Q: What does rev-vdW-DF2 give for the O/Cu(111) penetration TS (5.9 O/nm² (3/cell), weakest-bound adatom, surface ↔ subsurface (≤ 2.15 Å deep), most stable site of each, rest on the surface) (remark: the saddle leads to a state with another adatom moved)?
A: The shortest O–Cu distance is 1.94 Å.